{"formula": "CuRh3", "sg": "I4/mmm", "xc": "BEEF-vdW", "density of states within about 0.4 eV of the Fermi energy [states/eV per atom]": 1.226}
{"formula": "Ag2Fe2Rh8Al3Ga", "sg": "I4/mmm", "xc": "PBEsol", "density of states within about 0.4 eV of the Fermi energy [states/eV per atom]": 0.607, "degree of spin polarisation around E_F [%]": -4.50, "shear modulus (VRH average) [GPa]": 75.66, "isotropic Young's modulus in the Voigt–Reuss–Hill (VRH) scheme [GPa]": 202.5, "highest phonon frequency at q = 0 for the cell used in the calculation [cm^-1]": 328.8, "largest single-site spin moment (m_max) [μB]": 3.204}